Simulation summary

Task: estimate the DD-PBE0 on HSE06 geometries result for the boron–sulfur complex (B_C–S_C) in cubic diamond (C) (charge 0, spin 1/2, about Cs symmetry, nucleus: C with 4 C at 1.53 to 1.56 Å, 2.47 Å from the atom with the most spin, mean of 2 alike).
Answer: carbon-13 contact hyperfine coupling 42.9 MHz, ¹³C anisotropic hyperfine parameter b (A∥ = a + 2b) 0.91 MHz and integrated spin magnetization in the atom's Voronoi volume 0.021 electrons

Q: What does DD-PBE0 on HSE06 geometries give for silicon-site vanadium in 4H-SiC (4H polytype, charge -1, spin 1, on the quasi-cubic site of Si, about C3v symmetry, nucleus: C with 3 Si at 1.85 Å and 1 V at 2.06 Å, 2.06 Å from the atom with the most spin)?
A: The carbon-13 contact hyperfine coupling is -13.1 MHz, the ¹³C anisotropic hyperfine parameter b (A∥ = a + 2b) is 0.60 MHz and the integrated spin magnetization in the atom's Voronoi volume is 0.005 electrons.